β-Si3N4(0001) with surface densities of 6.0 nm⁻² for NH2 and 6.0 nm⁻² for NH, band of the bend of CH bonded to two C and Hf (mixed with the C-C stretch of CH bonded to two C and Hf; the 2nd highest in wavenumber of 5 such; 2 modes per cell) at the reacting site after the step N-H* + HfCp(NMe2)3 → N-Hf(C5H5)(NMe2)2* + HNMe2, 1.5 nm² per periodic cell
functional: rev-vdW-DF2
remark: such values missed their lab check in r2SCAN+rVV10; the product may have lower forms
harmonic wavenumber (intensity-weighted mean): 1049 cm-1

amorphous mixed oxide of indium, gallium and zinc in the atomic proportions 2:3:1, O atom (bonded to 1 In and 3 Ga at 1.94 to 2.20 Å), pristine, quenched model 2
functional: LAK on r2SCAN geometries
remark: such values missed their lab check; a learned potential made the glass
quadrupole coupling C_Q of ¹⁷O: 2.09 MHz

CHC(CH)N(ads) → CHCCH(ads) + N(ads) on CoSi2(111) (Si termination, Si precoverage 16.1 nm⁻²), slab cell with a surface area of 1.12 nm²
functional: optB88-vdW//rev-vdW-DF2
remark: the same calculation in rev-vdW-DF2 missed its lab check on clean surfaces' barriers; the surface itself rearranges; the products may have a lower form, or attract
reverse activation barrier from the separately adsorbed products: 1.33 eV

gas-phase reaction Al(CH3)3 + cyclo[NHSiH2NHSiH2] → Al(NHSiH2NHSiH2CH3)(CH3)2, second reactant: a molecular model of a silazane ring of two Si; surface modeled: silicon nitride
functional: ωB97X-D3(BJ)
remark: the new group bends back onto the metal, which a surface may not allow
Al-C distance (broken bond, in the product): 3.86 Å
Al-C Mayer bond order (broken bond, in the product): 0.00
Al-N distance (new bond in the product): 1.86 Å
Al-N Mayer bond order (new bond in the product): 0.85
Si-C distance (new bond in the product): 1.86 Å
Si-C Mayer bond order (new bond in the product): 1.14

indium–hafnium neutral-atom pair in isolation, lowest-lying state found, measured from the free-atom dissociation limit
functional: scalar-relativistic MP2
remark: not checked against measurements; lacks spin-orbit coupling, which matters here
interaction energy (1.1 Å apart): 167.8 eV
interaction energy (1.2 Å apart): 110.2 eV
interaction energy (1.3 Å apart): 73.24 eV
interaction energy (1.4 Å apart): 49.12 eV
interaction energy (1.5 Å apart): 33.22 eV
interaction energy (1.6 Å apart): 22.46 eV

adsorbed RuCl2(CO)2 on Ru(0001)
functional: rev-vdW-DF2
net Bader charge on the adsorbate: -1.10 e
work function change on adsorption (one adsorbate per 1.02 nm²): 0.30 eV
highest harmonic wavenumber of the adsorbate: 1790 cm-1

the aqueous cleavage of the Ge-O bond of Ge(OH)F2-OGe(OH)3 (a cluster model of GeO2) by H2O2 (keeping its O-O bond), 3 further explicit waters, etchant at 1 mol/L, associative path
functional: ωB97M-V/SMD//B3LYP-D4
remark: this method missed its lab check
electronic energy of the third intermediate relative to the separated reactants (adduct): -61.4 kJ/mol
electronic energy of the fourth transition state relative to the separated reactants (H transfer): -48.8 kJ/mol
electronic energy of the fourth intermediate relative to the separated reactants (adduct): -61.9 kJ/mol
electronic energy of the fifth transition state relative to the separated reactants (Ge-O breaks): -50.5 kJ/mol
electronic energy of the product complex relative to the separated reactants: -55.7 kJ/mol

amorphous InGaO_x (In/Ga = 3/1), O atom (bonded to 2 In and 1 Ga; 3.21 Å from the defect) at an O vacancy (charge +2; the missing O was bonded to 2 In and 1 Ga; nearest metals In at 2.1 Å, Ga at 2.4 Å, In at 2.8 Å, In at 3.1 Å and In at 3.5 Å)
functional: r²SCAN
remark: not checked against measurements; a learned potential made the glass; includes a lasting rearrangement of the glass; without the cell's charged background, about 0.2 eV higher per unit of positive charge; with the core hole its sign may differ
initial-state O 1s binding-energy shift (relative to its element's mean in the defect-free film): 0.48 eV
initial-state O 1s binding-energy shift (relative to the same atom without the defect): 0.32 eV

hydroxylated wurtzite ZnO(0001), with 5.6 bridging OH per nm², etch step *Zn + *OH + HF(g) → *Zn-F + H2O(g) (HF turning OH into H2O), 1.08 nm² cell
functional: transition-state theory on HSE06-D3(BJ)//r2SCAN+rVV10
remark: not checked against measurements; a higher saddle may lie on the way; the polar slab has an unscreened field; the products lie above the transition state; the saddle covers only a later part of the step
log10 of the rate constant of crossing the barrier in s⁻¹ (from the start of the path, 25 °C): 8.9
log10 of the rate constant of crossing the barrier in s⁻¹ (from the start of the path, 250 °C): 10.7
log10 of the rate constant of crossing the barrier in s⁻¹ (from the start of the path, 600 °C): 11.6

H-covered Ge(110) with one adatom bound to each topmost Ge, etch step (*Ge)(*GeH)2GeH + H2O(g) + NH3(g) → (*Ge)(*GeH)2Ge(OH) + H2(g) + NH3(g) (H2O replacing H, with NH3 as the proton's relay), A_cell = 1.36 nm²
functional: HSE06-D3(BJ)//r2SCAN+rVV10 with a CCSD(T) cluster correction
remark: r2SCAN+rVV10 missed its lab check on barriers
activation barrier (from the adsorbed state): 1.90 eV
transition-state energy (relative to the separated reactants): 1.38 eV
reverse barrier (from the adsorbed products): 1.64 eV

ligand redistribution RuF5(g) + Si2H6(g) → RuHF4(g) + SiH3SiH2F(g)
functional: ωB97X-D3(BJ)
activation entropy at 298 K and 1 bar (from separated reactants, quartet path): -161.4 J/(mol K)
zero-point contribution to the activation enthalpy (from separated reactants, quartet path): 6.7 kJ/mol

the aqueous cleavage of the Si-O bond of Si(OSiH3)(OH)2-OSiH3 (a cluster model of SiO2) by H3PO4 with H3O⁺, 3 further explicit waters, etchant at 1 mol/L, its parts already together, associative path
functional: ωB97M-V/SMD//B3LYP-D4
remark: this method missed its lab check
Gibbs energy of the reactant complex relative to the separated reactants (25 °C): 20.8 kJ/mol
Gibbs energy of the first transition state relative to the separated reactants (Si-O forms, 25 °C): 60.1 kJ/mol
Gibbs energy of the first intermediate relative to the separated reactants (adduct, 25 °C): 53.3 kJ/mol
Gibbs energy of the second transition state relative to the separated reactants (H transfer, 25 °C): 65.1 kJ/mol
Gibbs energy of the second intermediate relative to the separated reactants (adduct, 25 °C): 64.6 kJ/mol
Gibbs energy of the product complex relative to the separated reactants (25 °C): 36.0 kJ/mol